When La2O2(O2) (Immm) is calculated with r2SCAN, the bulk modulus is 98 GPa.

When NaBaH2F (Pnma) is calculated with HSE06, the scattering efficiency of the strongest Raman line above 50 cm⁻¹ in HSE06 is 42.8 10⁻⁹ per cm and steradian, the scattering efficiency of all the Raman lines above 50 cm⁻¹, longitudinal ones aside, in HSE06 is 235.7 10⁻⁹ per cm and steradian, the share of the strongest Raman line in the spectrum's area, in HSE06 is 18 % and the highest vibration at Γ, without the longitudinal shift, in HSE06 is 911 cm⁻¹.

When AgZn2Al (P-6m2) is calculated with r2SCAN, the magnetic moment is 0.00 μB per atom.

When CoNiBe2 (Fm-3m) is calculated with r2SCAN, the shear modulus is 144 GPa and the Young's modulus is 352 GPa.